Relaxed structures from a DFT study of Si on Al's site at the Al core of the 90° Shockley partial in AlAs (F-43m)

They can include metastable forms and reference structures, such as a clean host or a free molecule. Learned potentials proposed many of the starting structures, and made any amorphous part.

The defect in the dipole's cell (Al287As288Si, charge +2, net moment 1 μB), relaxed in r2SCAN:
576
Lattice="19.6482 -19.728 0.0167 22.0094 19.728 -0.0284 0 0 16.0645" pbc="T T T"
As 20.43 -16.855 0.013
Al 22.718 -16.013 0.028
As 15.68 -13.559 0.013
As 22.63 -13.557 0.011
Al 18.005 -12.734 0.014
As 10.99 -10.27 0.026
As 17.978 -10.27 0.008
Al 20.3 -9.449 0.007
As 20.341 -6.986 0.003
As 27.229 -6.998 0
Al 22.661 -6.161 0
Al 29.539 -6.214 0.021
Al 8.608 -6.133 0.02
As 36.282 -3.797 -0.007
As 8.515 -3.666 0.022
As 29.606 -3.746 0.017
Al 3.816 -2.867 0.02
Al 1.116 0.419 0.012
As 35.475 2.831 0.012
As 7.621 2.886 0.005
As 21.195 2.876 -0.009
Al 23.525 3.716 -0.01
Al 37.8 3.707 -0.01
Al 16.688 3.764 -0.006
As 30.65 6.116 0.04
As 16.753 6.201 0.003
As 23.635 6.174 -0.003
Al 19.052 7.006 -0.002
Al 25.965 6.989 0.005
Al 32.988 6.968 0.007
As 12.155 9.427 -0.012
As 19.068 9.456 0.005
As 26 9.454 0.001
Al 14.459 10.221 0.027
Al 21.37 10.285 -0.004
Al 28.327 10.275 0.014
As 21.328 12.745 -0.008
As 28.3 12.745 -0.001
Al 16.724 13.483 -0.003
Al 23.635 13.567 -0.009
As 23.518 16.028 -0.022
Al 18.889 16.829 -0.021
As 3.471 -0.415 0.068
Al 7.926 0.426 0.06
Al 30.633 3.633 0.1
As 14.432 12.665 0.073
Al 31.924 -3.019 0.231
Al 13.977 0.614 0.239
As 32.48 -0.611 0.747
Al 11.646 0.617 1.326
As 34.782 -0.618 1.752
As 12.257 -3.578 1.852
As 28.847 -0.472 1.94
Al 24.372 0.43 1.93
As 10.966 2.933 1.916
As 16.98 -16.845 2.017
Al 19.291 -16.014 2.025
As 19.175 -13.558 2.019
As 26.064 -13.522 1.998
Al 14.478 -12.765 2.022
Al 21.483 -12.732 2.02
As 14.476 -10.282 2.015
As 21.452 -10.275 2.012
As 28.337 -10.27 1.995
Al 16.813 -9.452 2.017
Al 30.652 -9.518 2.008
Al 9.827 -9.404 2.036
Al 23.758 -9.45 2.011
As 30.644 -7.086 2.014
As 16.859 -6.981 2.017
As 23.79 -6.993 2.006
As 9.841 -6.907 2.024
Al 19.197 -6.163 2.012
Al 26.098 -6.182 2.004
Al 12.191 -6.069 1.95
As 5.032 -3.676 2.033
As 19.333 -3.699 2.013
As 26.196 -3.72 1.998
Al 35.154 -3.05 2.019
Al 21.674 -2.862 2
Al 28.502 -2.932 2.015
Al 14.702 -2.822 1.976
As 15.273 -0.425 2.042
As 22.02 -0.411 1.979
Al 17.548 0.414 2.018
Al 39.336 0.433 1.973
As 4.218 2.87 2.008
As 17.767 2.871 1.999
As 24.691 2.879 1.99
Al 34.197 3.585 2.023
Al 20.072 3.709 2.002
Al 27.059 3.683 2.001
Al 6.471 3.764 1.987
Al 13.231 3.807 1.962
As 34.148 6.082 2.006
As 13.296 6.237 2.002
As 20.178 6.166 2.005
As 27.139 6.152 2.009
Al 8.708 7.022 1.958
Al 15.607 6.995 2.01
Al 22.488 7.001 2.006
As 15.614 9.435 2.03
As 29.514 9.448 2.023
As 22.522 9.463 2.006
Al 17.912 10.256 2.013
Al 24.839 10.288 2.009
As 17.872 12.709 2.016
As 24.811 12.754 2.003
Al 20.162 13.549 2.003
Al 27.131 13.586 2.01
As 20.045 16.009 1.989
Al 22.332 16.85 1.988
As 22.016 19.307 1.991
Al 32.936 -6.307 2.123
Al 7.353 -2.805 2.069
Al 4.644 0.43 2.069
Al 29.485 6.961 2.051
As 7.022 -0.353 2.188
As 31.764 2.783 2.155
As 32.894 -3.871 2.267
Al 31.078 0.413 2.477
As 11.79 -0.395 3.64
Al 11.194 -2.769 3.919
As 38.129 -0.423 3.922
Al 27.699 0.417 3.897
Al 35.745 0.417 3.888
Al 9.852 3.801 3.934
As 20.445 -16.853 4.032
Al 22.74 -16.019 4.038
As 15.679 -13.567 4.025
As 22.63 -13.566 4.027
Al 18.005 -12.74 4.025
Al 24.924 -12.736 4.021
As 10.99 -10.275 4.037
As 17.981 -10.278 4.021
As 24.886 -10.288 4.018
Al 20.303 -9.455 4.02
Al 27.187 -9.488 4.007
Al 13.316 -9.408 4.014
As 27.186 -7.051 4.013
As 20.345 -6.994 4.016
As 13.339 -6.915 3.989
Al 29.501 -6.337 4.021
Al 22.662 -6.166 4.014
Al 15.699 -6.132 4.021
Al 8.683 -6.018 4.037
As 29.492 -3.918 4.006
As 36.29 -3.772 4.049
As 15.804 -3.662 4.023
As 22.788 -3.706 4.007
As 8.715 -3.496 4.043
Al 3.799 -2.875 4.033
Al 18.19 -2.859 4.016
Al 25.105 -2.878 4.003
As 3.476 -0.419 4.046
As 25.396 -0.421 3.975
Al 1.143 0.425 4.014
Al 14.081 0.404 3.992
Al 20.923 0.423 4.019
As 28.21 2.841 4.032
As 14.324 2.869 3.95
As 21.204 2.876 4.008
As 35.454 2.859 4.01
As 7.562 3.004 4.007
Al 16.625 3.696 3.993
Al 23.536 3.712 4.002
Al 37.797 3.7 3.99
As 9.856 6.239 3.955
As 16.723 6.151 4.014
As 23.647 6.176 4.01
Al 12.154 7.028 3.999
Al 19.029 6.977 4.011
Al 25.977 7.001 4.014
Al 32.989 6.959 4.02
As 19.056 9.432 4.016
As 12.151 9.459 4.014
As 26.022 9.474 4.013
Al 14.467 10.212 4.044
Al 21.358 10.271 4.014
Al 28.353 10.316 4.023
As 21.32 12.731 4.01
As 28.362 12.805 4.011
Al 16.726 13.499 4.032
Al 23.625 13.558 4.008
As 23.506 16.018 3.998
Al 18.887 16.851 3.988
As 18.579 -0.415 4.062
As 30.646 6.111 4.083
As 14.451 12.646 4.09
Al 30.62 3.628 4.151
Al 31.703 -3.044 4.269
Al 8.044 0.609 4.289
As 31.186 -0.625 4.803
Al 10.388 0.631 5.336
As 28.874 -0.619 5.778
As 34.81 -0.482 5.926
Al 39.31 0.422 5.942
As 10.973 2.954 5.919
Al 13.252 3.753 5.941
As 16.96 -16.853 6.029
Al 19.278 -16.024 6.035
As 19.166 -13.565 6.036
As 26.067 -13.522 6.044
Al 14.512 -12.725 6.032
Al 21.477 -12.742 6.035
As 14.491 -10.254 6.018
As 21.444 -10.284 6.031
As 28.339 -10.269 6.016
Al 23.752 -9.463 6.027
Al 30.649 -9.496 6.04
Al 9.827 -9.408 6.045
Al 16.826 -9.443 6.026
As 16.869 -6.979 6.017
As 23.776 -7.009 6.026
As 9.841 -6.91 6.042
Al 19.205 -6.163 6.022
Al 26.084 -6.214 6.023
Al 12.19 -6.078 6.017
As 26.158 -3.762 6.02
As 5.019 -3.699 6.03
As 19.34 -3.704 6.015
As 12.25 -3.585 6.01
Al 28.467 -3.04 6.004
Al 21.68 -2.867 6.017
Al 35.129 -2.946 6.037
Al 7.331 -2.82 6.038
As 22.027 -0.418 6.026
Al 24.349 0.441 6.003
As 4.224 2.877 6.036
As 17.733 2.867 6.011
As 24.674 2.888 6.018
Al 20.059 3.699 6.012
Al 27.029 3.706 6.018
Al 6.487 3.764 6.032
As 13.291 6.193 5.994
As 20.169 6.158 6.019
As 27.13 6.169 6.029
As 34.196 6.161 6.027
Al 8.714 7.02 5.973
Al 15.598 6.981 6.02
Al 22.484 6.991 6.017
As 15.612 9.423 6.05
As 22.519 9.453 6.02
As 29.509 9.464 6.039
Al 17.913 10.241 6.026
Al 24.837 10.277 6.02
As 17.881 12.69 6.028
As 24.806 12.741 6.015
Al 20.164 13.554 6.016
Al 27.125 13.569 6.013
As 20.046 16.017 6
Al 22.334 16.857 6.004
As 22.021 19.317 5.985
As 30.643 -7.06 6.051
Al 32.945 -6.297 6.109
Al 14.663 -2.829 6.051
As 14.996 -0.373 6.126
Al 4.515 0.424 6.092
Al 17.397 0.423 6.05
Al 34.275 3.696 6.052
Al 29.473 6.983 6.067
As 32.911 -3.858 6.196
As 6.806 -0.411 6.178
As 31.943 2.834 6.174
Al 32.595 0.455 6.488
As 10.373 -0.389 7.677
Al 10.875 -2.815 7.943
Al 27.94 0.421 7.913
Al 35.963 0.398 7.887
Al 9.885 3.803 7.924
As 20.436 -16.853 8.047
Al 22.727 -16.015 8.045
As 15.679 -13.558 8.044
As 22.633 -13.559 8.045
Al 18.004 -12.733 8.044
Al 24.924 -12.711 8.043
As 17.977 -10.27 8.039
As 24.902 -10.262 8.039
Al 27.207 -9.453 8.024
Al 13.325 -9.437 8.032
Al 20.3 -9.45 8.037
As 13.367 -6.96 8.007
As 20.341 -6.988 8.035
As 27.23 -7.001 8.033
Al 15.719 -6.16 8.029
Al 22.662 -6.162 8.033
As 36.281 -3.797 8.025
As 15.851 -3.698 8.021
As 22.794 -3.698 8.028
As 29.606 -3.748 8.049
Al 3.825 -2.862 8.047
Al 18.215 -2.877 8.027
Al 25.116 -2.864 8.021
As 18.554 -0.429 8.025
As 25.555 -0.418 7.951
As 38.268 -0.435 7.976
Al 20.887 0.424 8.014
As 35.474 2.831 8.043
As 7.646 2.893 8.019
As 21.187 2.875 8.023
As 28.241 2.861 8.004
As 14.352 3.03 8.005
Al 16.678 3.75 8.022
Al 23.522 3.716 8.023
Al 37.798 3.708 8.02
As 9.859 6.232 7.979
As 16.74 6.19 8.033
As 23.633 6.175 8.03
Al 12.165 7 8.003
Al 19.045 6.998 8.029
Al 25.965 6.991 8.038
Al 32.988 6.968 8.038
As 12.158 9.432 8.019
As 19.065 9.449 8.037
As 26.003 9.457 8.034
Al 21.368 10.282 8.029
Al 28.33 10.282 8.047
As 21.328 12.743 8.026
As 28.309 12.755 8.03
Al 16.724 13.484 8.029
Al 23.636 13.568 8.023
As 23.525 16.03 8.013
Al 18.888 16.829 8.011
As 10.989 -10.269 8.056
Al 29.539 -6.215 8.053
Al 8.62 -6.122 8.055
As 8.54 -3.647 8.062
As 3.469 -0.412 8.124
Al 1.114 0.422 8.056
Al 8.038 0.451 8.107
Al 30.634 3.634 8.132
As 30.65 6.116 8.072
Al 14.462 10.224 8.058
As 14.433 12.667 8.105
Al 14.086 0.633 8.181
Al 31.923 -3.02 8.263
As 32.479 -0.611 8.777
Al 11.536 0.651 9.537
As 34.781 -0.618 9.783
As 12.259 -3.602 9.9
As 10.968 2.985 9.949
As 16.977 -16.843 10.047
As 19.171 -13.555 10.05
As 26.074 -13.548 10.043
Al 21.478 -12.73 10.047
As 14.476 -10.282 10.047
As 21.451 -10.274 10.043
As 28.336 -10.273 10.029
Al 16.813 -9.453 10.049
Al 30.652 -9.521 10.04
Al 23.758 -9.449 10.043
As 30.644 -7.089 10.047
As 16.858 -6.982 10.05
As 23.791 -6.993 10.039
Al 19.197 -6.165 10.044
Al 26.099 -6.184 10.037
Al 12.194 -6.093 9.991
As 19.332 -3.701 10.045
As 26.197 -3.722 10.03
Al 14.69 -2.858 10.009
Al 21.674 -2.864 10.032
Al 28.503 -2.933 10.047
As 28.85 -0.474 9.973
As 22.013 -0.412 10.012
Al 17.494 0.42 10.044
Al 24.368 0.429 9.963
Al 39.32 0.433 10.002
As 4.221 2.881 10.043
As 17.746 2.872 10.034
As 24.689 2.878 10.021
Al 6.483 3.734 9.998
Al 20.064 3.707 10.033
Al 27.058 3.682 10.033
Al 13.247 3.825 10.025
As 34.148 6.081 10.037
As 13.294 6.247 10.035
As 20.172 6.164 10.038
As 27.138 6.151 10.041
Al 8.709 7.021 9.984
Al 15.61 6.996 10.046
Al 22.486 7.002 10.038
As 22.524 9.465 10.039
Al 17.912 10.255 10.046
Al 24.843 10.295 10.04
As 17.871 12.707 10.048
As 24.821 12.764 10.035
Al 20.161 13.547 10.035
Al 27.143 13.602 10.039
As 20.043 16.006 10.021
Al 22.329 16.849 10.017
As 21.993 19.304 10.018
Al 19.286 -16.01 10.052
Al 14.477 -12.765 10.054
Al 9.827 -9.412 10.069
As 9.842 -6.915 10.058
As 5.055 -3.648 10.066
Al 35.152 -3.05 10.05
Al 7.389 -2.802 10.121
As 15.164 -0.426 10.092
Al 4.643 0.45 10.114
Al 34.197 3.585 10.054
Al 29.484 6.959 10.084
As 15.614 9.435 10.062
As 29.513 9.447 10.056
Al 32.935 -6.308 10.155
As 31.764 2.783 10.187
As 32.892 -3.872 10.299
As 7.092 -0.307 10.282
Al 31.08 0.412 10.51
As 11.763 -0.408 11.755
Al 27.7 0.417 11.927
Al 35.739 0.416 11.92
As 24.886 -10.292 12.049
Al 27.186 -9.49 12.04
Al 13.318 -9.414 12.049
As 27.186 -7.053 12.046
As 20.344 -6.995 12.047
As 13.342 -6.921 12.03
Al 22.661 -6.165 12.045
As 29.492 -3.919 12.039
As 22.788 -3.705 12.038
Al 18.188 -2.861 12.048
Al 25.106 -2.879 12.034
Al 11.195 -2.811 11.967
As 25.397 -0.422 12.003
As 38.12 -0.425 11.954
Al 1.114 0.429 12.031
Al 20.898 0.423 12.041
As 14.321 2.878 12.006
As 21.198 2.875 12.037
As 35.452 2.858 12.042
Al 16.63 3.699 12.044
Al 23.533 3.711 12.031
Al 37.794 3.7 12.021
Al 9.874 3.815 11.996
As 9.846 6.242 11.993
As 23.645 6.175 12.04
Al 12.154 7.021 12.044
Al 19.028 6.977 12.047
Al 25.976 7.001 12.045
As 19.056 9.431 12.05
As 12.147 9.452 12.049
As 26.022 9.475 12.045
Al 21.359 10.271 12.047
As 21.321 12.731 12.042
As 28.36 12.807 12.044
Al 23.626 13.559 12.039
As 23.506 16.018 12.028
Al 18.883 16.849 12.019
As 20.439 -16.848 12.059
Al 22.728 -16.004 12.065
As 15.677 -13.567 12.057
As 22.624 -13.556 12.057
Al 18.002 -12.74 12.057
Al 24.921 -12.739 12.052
As 10.991 -10.279 12.07
As 17.98 -10.278 12.053
Al 20.301 -9.455 12.051
Al 29.501 -6.338 12.054
Al 15.701 -6.133 12.055
Al 8.686 -6.042 12.075
As 36.287 -3.775 12.08
As 15.802 -3.659 12.06
As 8.727 -3.514 12.085
Al 3.797 -2.872 12.062
As 3.441 -0.42 12.051
As 18.537 -0.412 12.085
Al 14.064 0.425 12.105
As 28.21 2.84 12.063
As 7.576 2.97 12.066
As 30.646 6.109 12.115
As 16.72 6.152 12.052
Al 32.99 6.956 12.053
Al 14.465 10.208 12.078
Al 28.352 10.314 12.056
As 14.449 12.642 12.122
Al 16.724 13.497 12.064
Al 30.62 3.626 12.183
Al 31.703 -3.044 12.302
Si 8.041 0.643 12.334
As 31.187 -0.625 12.836
Al 10.345 0.618 13.431
As 28.874 -0.619 13.809
As 28.337 -10.271 14.049
As 19.34 -3.703 14.046
Al 28.467 -3.039 14.036
Al 21.679 -2.866 14.047
As 34.81 -0.482 13.961
As 22.021 -0.417 14.042
Al 24.345 0.441 14.027
Al 39.303 0.421 13.972
As 10.953 2.935 13.972
As 17.744 2.866 14.05
As 24.673 2.888 14.046
Al 13.261 3.729 14.023
Al 20.063 3.698 14.045
Al 27.028 3.705 14.048
As 13.28 6.175 14.036
Al 8.71 7.019 14.021
Al 22.487 6.993 14.049
As 24.809 12.747 14.046
Al 20.162 13.552 14.047
Al 27.128 13.576 14.049
As 20.043 16.016 14.03
Al 22.331 16.856 14.033
As 22.013 19.316 14.011
As 16.957 -16.853 14.06
Al 19.274 -16.022 14.068
As 19.163 -13.564 14.068
As 26.065 -13.532 14.067
Al 14.513 -12.727 14.066
Al 21.472 -12.738 14.069
As 14.493 -10.256 14.054
As 21.442 -10.282 14.063
Al 23.749 -9.459 14.055
Al 30.648 -9.499 14.076
Al 9.829 -9.416 14.079
Al 16.826 -9.443 14.059
As 30.642 -7.063 14.084
As 16.87 -6.979 14.05
As 23.775 -7.006 14.055
As 9.844 -6.919 14.079
Al 32.945 -6.299 14.142
Al 19.205 -6.163 14.053
Al 26.084 -6.213 14.055
Al 12.192 -6.08 14.056
As 26.157 -3.762 14.052
As 5.021 -3.683 14.063
As 12.255 -3.583 14.056
Al 35.129 -2.946 14.07
Al 7.34 -2.819 14.056
Al 14.67 -2.806 14.092
As 6.77 -0.364 14.082
Al 4.457 0.446 14.079
Al 17.378 0.421 14.097
As 4.202 2.893 14.062
Al 34.275 3.695 14.086
Al 6.468 3.754 14.106
As 20.172 6.159 14.052
As 27.129 6.168 14.06
As 34.196 6.16 14.06
Al 15.59 6.972 14.063
Al 29.472 6.981 14.098
As 15.607 9.417 14.083
As 22.522 9.456 14.052
As 29.509 9.462 14.07
Al 17.909 10.237 14.059
Al 24.84 10.281 14.053
As 17.879 12.687 14.06
As 32.911 -3.859 14.229
As 14.989 -0.356 14.212
As 31.943 2.833 14.207
Al 32.596 0.455 14.522
As 10.19 -0.416 15.689
Al 27.937 0.422 15.944
Al 35.967 0.398 15.922
As 13.369 -6.959 16.043
Al 10.837 -2.806 15.962
As 18.58 -0.429 16.047
As 25.551 -0.416 15.978
As 38.273 -0.434 16.013
Al 20.9 0.425 16.038
As 28.239 2.861 16.035
As 14.401 3.012 16.046
Al 9.868 3.785 15.999
As 9.852 6.22 16.016
Al 12.159 6.993 16.046
Al 24.918 -12.704 16.068
As 24.899 -10.256 16.063
Al 27.206 -9.451 16.058
Al 13.325 -9.435 16.066
Al 15.72 -6.155 16.062
As 15.854 -3.696 16.055
As 22.792 -3.696 16.059
Al 18.216 -2.872 16.059
Al 25.115 -2.863 16.053
